First-principles data

compound	space group	method	optical reflectivity R at 450 nm [%]	optical reflectivity R at 550 nm [%]	optical reflectivity R at 633 nm [%]	optical reflectivity R at 650 nm [%]
La$_3$Nb$_2$P$_2$N$_4$	I4/mmm, #139	r2SCAN meta-GGA	38	41	40	39